Computed values

compound & symmetry & system & functional & DOS near E$_{F}$ (about ±0.4 eV) [states/eV per atom] \\
\hline
monoclinic Sn$_{3}$Ge$_{2}$ & No. 8 & neutral tin monovacancy (VSn) (site 2 of 6), supercell of 30 atoms & LDA & 0.300 \\